Computed values

(100) Pb2Si3C5 surface (C2), 7.5 Å thick film by HSE06@PBE -> electron affinity 3.30 eV
(100) rutile tin dioxide surface, 12.0 Å thick film by DFT (PBE) -> electron affinity 6.62 eV [expt.: SnO2 (P42/mnm): electron affinity = 4.8 eV]
Sc5AlN6 (C2/m), (100) surface, 13.4 Å film by DFT (PBE) -> electron affinity 3.21 eV
(11-20) InGaAlP3 surface (P3m1), 4.0 Å thick film by DFT (PBE) -> electron affinity 3.70 eV